Calculations on Mo4RhB4 [Amm2] with r²SCAN yield a volume of 11 Å³ per atom.
Calculations on SrCuMn2O5 [Cmcm] with r2SCAN+U yield an energy of formation of -1.9 eV per atom.
With r²SCAN, we obtain for monoclinic SrLa2NiTe5 [#11] a density of 6.33 g/cm³, an energy above competing phases of 70 meV/atom, a cohesive energy of 4.33 eV/atom and a states at Fermi level of 0.19 per eV per atom.
With r2SCANh, we obtain for rhombohedral Zn2W3O8 [#160] a volume of 11 Å³ per atom.
With HSE06, we obtain for orthorhombic Th2COTe [#66] a theoretical least direct gap of 1.48 eV.
With r2SCAN+rVV10, we obtain for Cu2Sn3SiN4 [P21] a volume of 18 Å³ per atom.
With r2SCAN+rVV10, we obtain for triclinic SnNbO3 [#2] (spin polarization neglected) a volume of 14 Å³ per atom.
With r2SCAN+rVV10, we obtain for orthorhombic AgScTe3 [#62] (spin polarization neglected) a volume of 29 Å³ per atom.
With r²SCAN, we obtain for monoclinic GeSi3 [#12] a density of 3.14 g/cm³, an energy above competing phases of 6 meV/atom and a cohesive energy of 4.47 eV/atom.
Calculations on V3As2Se3 [P1] with r2SCAN+rVV10 yield a largest atomic moment of 2.22 μB and a magnetisation of 0.00 T.
Calculations on orthorhombic Sc2GaTiO6 [#57] with r2SCAN+U yield an energy of formation of -3.3 eV per atom.
Calculations on triclinic Mn2TiWO6 [#1] with r2SCAN+U yield an energy of formation of -2.4 eV per atom.